DFT results

With r2SCAN meta-GGA, we obtain for YOBr (#59) an atomic volume of 25 A^3/atom.

Calculations on ZnMnP (#129) with r²SCAN+rVV10 yield a maximum local moment m$_{max}$ of 2.90 μ_B, a magnetic polarization J of 0.00 T, a Fermi-level spin polarization magnitude of 0.0 % and a FM stabilisation energy against the most favourable competing order of -30.6 meV per magnetic atom.

Calculations on PdCuBa$_{2}$O$_{4}$ (#12) with r2SCAN meta-GGA yield a maximum local moment m$_{max}$ of 0.55 μ_B, a magnetic polarization J of 0.00 T and a FM stabilisation energy against the most favourable competing order of -44.8 meV per magnetic atom.

Calculations on LiRh2O4 (Fd-3m) (double counting: following, kelvin: 600) with PBEsol+DMFT at 600 K, paramagnetic yield a gap in the paramagnetic DMFT spectral function of 0.0 eV, a DMFT mass enhancement of 1.4, a coefficient of the T-linear electronic heat capacity per formula unit in DMFT of 29.6 mJ/(mol K²), a maximum single-axis long-lived local moment of the paramagnetic phase from DMFT of 0.3 μ_B and a maximum instantaneous local moment along a single axis (DMFT) of 1.22 μ_B.